Hf4AlC2Sb (space group P-6m2), As substituting for Sb, 1 in 4
functional: GGA-PBEsol
substitution energy: -0.57 eV

Mg₃Zn₅S₅Te₃ (space group P3m1), Sb substitutional on Zn (site 5 of 5), on 1 of 15 sublattice sites
functional: BEEF-vdW
remark: doubtful: it includes the strain energy of another functional's geometry
substitution energy: 2.39 eV

NbMo₃S₄Se₄ (space group Pmm2), I substitutional on S (next to 3 Mo), on 1 of 16 sublattice sites
functional: rVV10
substitution energy: 0.95 eV

L12 TiCo₃, Ni substitutional on Co, on 1 of 24 sublattice sites
functional: GGA-PBEsol
substitution energy: -0.25 eV

GeSi₅ (space group Pm), As substitutional on Ge, on 1 of 8 sublattice sites
functional: GGA-PBEsol
remark: doubtful
substitution energy: 0.36 eV

double perovskite Sr₂GaTaO₆ (space group Fm3̄m), P substitutional on O, on 1 of 18 sublattice sites
functional: SevenNet-0 (machine-learned potential)
remark: doubtful: the cell's symmetry or starting geometry may have kept it from a lower structure
substitution energy: 6.48 eV

In₃Al₃PAs₅ (space group Pm), Zn substitutional on Al (next to 3 As and 1 P), on 1 of 6 sublattice sites
functional: r²SCAN
substitution energy: 1.18 eV

PbSnSSe (space group P2₁/m), P substitutional on Se, on 1 of 8 sublattice sites
functional: HSE
remark: doubtful: it includes the strain energy of another functional's geometry
substitution energy: 1.64 eV

Mg₂MnCl₆, S substitutional on Cl (next to 1 Mg and 2 Mn) in a sheet, on 1 of 18 sublattice sites
functional: SevenNet-l3i5 (machine-learned potential)
substitution energy: 1.72 eV

Co₃Si (space group Fm3̄m), Al substitutional on Si, on 1 of 8 sublattice sites
functional: SevenNet-l3i5 (machine-learned potential)
substitution energy: -0.04 eV

BaPt₄B₄ (space group I4/m), Ga substitutional on B, on 1 of 12 sublattice sites
functional: HSE
substitution energy: 0.12 eV

MoNi₅ (space group F4̄3m), Pb substitutional on Mo, on 1 of 4 sublattice sites
functional: OFR2
remark: doubtful: it includes the strain energy of another functional's geometry
substitution energy: 1.06 eV

Lu₃Pd₄ (space group R3̄), Au substitutional on Pd (site 2 of 3), on 1 of 16 sublattice sites
functional: r²SCAN
substitution energy: 0.26 eV

Mg₈LaZn₄ (space group C2/m), Al substitutional on Mg (12-fold site), on 1 of 16 sublattice sites
functional: rev-vdW-DF2
remark: doubtful: it includes the strain energy of another functional's geometry
substitution energy: -0.13 eV

TiAl3-type VPt₃, Fe substitutional on Pt (site 2 of 2), on 1 of 24 sublattice sites
functional: r²SCAN+rVV10
remark: doubtful: it includes the strain energy of another functional's geometry
substitution energy: 0.50 eV

Zr3NbN4 (space group R-3m), Mo substituting for Nb, 1 in 4
functional: r²SCAN
substitution energy: 1.72 eV